r²SCAN gives B-doped Si3Ge (P-4m2, 1.5×10²¹ cm⁻³, 4.17% of Si sites substituted) (ordered alloy, periodic array of neutral dopants, site beside 4 Si, at the undoped r2SCAN lattice, site symmetry -42m, no spin-orbit coupling) (remark: not checked against measurements; another form is close in energy, and other methods may prefer it) an energy difference between the valence band edge and the Fermi level (Ev − EF) of 0.431 eV and a conduction band minimum relative to the Fermi level of 0.887 eV. GGA-PBEsol predicts that MoPt (space group Pmma) (remark: not checked against measurements) has an areal ballistic conductance for transport normal to the (111) plane of 0.894 ×10¹⁵ S/m² and a mean ballistic G/A, averaged over all planes of 0.814 ×10¹⁵ S/m². r2SCAN ΔSCF on r2SCAN+rVV10 geometries gives a Cl atom (in Cl2H2HfN; bonded to Hf; one of 2 alike) of the adsorbed product of the step O-HfCl3* + NH3 → O-HfCl2(NH2)* + HCl (earlier: HfCl4 binds at O-H and loses Cl as HCl) on α-cristobalite SiO2(101) with 4.9 single silanols per nm² (coverage 0.61 per nm²) (remark: its lab check passed, but had no case like this; the product may have lower forms) a Cl 2p3/2 binding energy (referenced to the vacuum level of the adsorbate-free surface, calibrated to one measured line) of 204.77 eV. r2SCAN-D4//ωB97X-D3(BJ) predicts that gaseous IrOCl3 (name: trichlorooxoiridium) (remark: not checked against measurements; a ground state's spin is unsure; lacks the spin-orbit correction) has a negative-ion vertical detachment energy of 4.19 eV. rev-vdW-DF2 predicts that the reaction MoHCp(CO)3* → MoHCp(CO)2* + CO* on Mo(110) (remark: this method puts whole depositions too far uphill) has a ΔE of reaction with adsorbates at infinite separation of -0.61 eV. PBEsol ΔSCF on r2SCAN+rVV10 geometries predicts that a surface N atom (bonded to 2 Si, and to Al of the adsorbate; 0.4 Å below the adsorbate-free surface's top heavy atom; one of 3 alike) beside reacted AlMe3 (split into Al (on N) and 3 × CH3 (on Si)) on clean β-Si3N4(0001) slab (adsorbed at an areal density of 0.67/nm²) (remark: its lab check passed, but had no case like this; the surface is metastable, as it has a lower form; other products may be lower) has a N 1s binding energy (referenced to the vacuum level of the adsorbate-free surface, calibrated to one measured line) of 402.69 eV and a nitrogen 1s core-electron binding energy shift (ΔCEBE) from the same level in the substrate of -0.12 eV. RPBE predicts that an isolated Cu adatom on 2 ML of pseudomorphic Pd on Ru(0001) (remark: the same calculation in r2SCAN+rVV10 missed its lab check on metal adatoms; the added element's arrangement is assumed) has an energy of adsorption from the free atom (negative for stable adsorption) of -2.366 eV. ωB97M-V//ωB97X-D3(BJ) gives gas-phase fragmentation of the WCl5(C2H4)⁻ anion to WCl5⁻ and neutral C2H4 (remark: not checked against measurements; far from the other functionals) a 0 K dissociation energy of 0.37 eV.